At the rMS-RPBEl level, CoRh2Ni [I-4m2] (on the lattice of CoRh2Pt) shows a net magnetic moment of 1.07 μB/atom.

At the r2SCAN level, Ti₃Si₅C₈ [P3m1] shows a lattice constant a of 3.169 Å, a lattice constant c of 20.90 Å, a density of 3.473 g/cm³ and a mean distance to the nearest neighbour of 1.912 Å.

According to PBEsol, TlAuI₂ [C2/m] ([001] axis strained uniaxially by +1%) has a lowest optical phonon at the zone centre (negative if imaginary) of 28.15 cm⁻¹, a mean electronic relative permittivity of 6.440 and a long-wavelength refractive index (mean over directions) of 2.538.

At the PBEsol level, MgInAlO₄ [R3m] ([0001] axis strained uniaxially by +3%) shows a volume of 11.3 Å³/atom.

At the r2SCAN level, copper monosulfide [F4̄3m] shows a lattice constant a of 5.165 Å, a density of 4.609 g/cm³ and a mean distance to the nearest neighbour of 2.236 Å. Measurements on CuS (hexagonal, P63/mmc) find a density of 4.6 g/cm³ (298 K). Measurements on CuS (zincblende, F-43m) find a = 5.387 Å (film, electron diffraction).

According to r2SCAN+D3(BJ), CdLa₃O [Pm3̄m] (+2% axial strain along [110] at fixed cross-section) has an energy relative to the unstrained cell of 3.706 meV/atom and a uniaxial stress, positive in tension of 2.260 GPa.

At the PET-MAD-S 1.6 (machine-learned potential) level, Al₅P₃Sb₂ [R3m] shows a shear modulus (Hill average) of 37.09 GPa, a Young's modulus (Hill average) of 93.78 GPa, an elastic constant C11 of 118.2 GPa, an elastic constant C12 of 41.67 GPa, an elastic constant C13 of 34.74 GPa and an elastic constant C33 of 138.6 GPa.

At the r2SCAN level, AuSi₂P₃ [Imm2] shows a density of 5.012 g/cm³, a mean distance to the nearest neighbour of 2.258 Å, a lattice constant a of 3.730 Å, a lattice constant b of 11.24 Å, a lattice constant c of 5.468 Å and a mean distance from the Au site to its 4 nearest neighbours of 2.420 Å.

According to r2SCAN, Pt₂SSe [P4̄m2] ([110] axis strained uniaxially by -2%) has a volume of 20.1 Å³/atom.

According to PBEsol, Ba₆TiO₈ [Fm3̄m] has a lowest optical phonon at the zone centre (negative if imaginary) of 11.78 cm⁻¹, a mean electronic relative permittivity of 4.285, a long-wavelength refractive index (mean over directions) of 2.070 and a birefringence (extraordinary less ordinary index) of 0.000.

According to r2SCAN, NiAuIn₂ [R3m] (keeping the NiAuAg₂ lattice) has a lowest optical phonon at the zone centre (negative if imaginary) of 38.97 cm⁻¹.

According to SevenNet-0 (machine-learned potential), BaClBr [R3̄m] has a volume of 36.8 Å³/atom.